DFT results

The 96 O atoms in low-density amorphous InGaZnO4 (5.24 g/cm³) (quenched structure 5, no defects) was studied in HSE06 on r2SCAN geometries (remark: such values missed their lab check; a learned potential made the glass), where its mean absolute ¹⁷O quadrupolar coupling constant C_Q over all sites equals 4.20 MHz, its magnitude of the ¹⁷O quadrupole coupling constant C_Q averaged over the 62 atoms with 3 metal nearest neighbors equals 4.99 MHz and its magnitude of the ¹⁷O quadrupole coupling constant C_Q averaged over the 33 atoms with 4 metal nearest neighbors equals 2.68 MHz.